With SOGGA11, we obtain for CH4N2Se [P4/nmm] a calculated VBM–CBM gap of 4.2 eV. Calculations on Fe3 Si4 [C2/m, No. 12] (spins ferromagnetic) with DFT (LDA) (remark: doubtful: it includes the strain energy of another functional's geometry) yield a formation energy from the elements of -0.3 eV atom⁻¹.